Simulation summary

According to r2SCAN ΔSCF on r2SCAN+rVV10 geometries, a C atom (in a molecule with no bond to the surface; bonded to 3 C and Ru; one of 3 alike) of intact adsorbed (2,4-dimethylpentadienyl)(ethylcyclopentadienyl)ruthenium on α-cristobalite SiO2(101) with 4.9 single silanols per nm² (coverage 0.61 per nm²) (remark: not checked against measurements) has a core-level C 1s binding-energy shift (relative to C bonded to 3 C and Ru in gaseous Ru(EtCp)(dmpd), 1.43, 1.43, 1.50 and 2.15 Å from its heavy neighbours) of 0.22 eV, an initial-state part of the C 1s shift (relative to C bonded to 3 C and Ru in gaseous Ru(EtCp)(dmpd), 1.43, 1.43, 1.50 and 2.15 Å from its heavy neighbours) of 0.80 eV and a final-state (screening) part of the C 1s shift (relative to C bonded to 3 C and Ru in gaseous Ru(EtCp)(dmpd), 1.43, 1.43, 1.50 and 2.15 Å from its heavy neighbours) of -0.58 eV.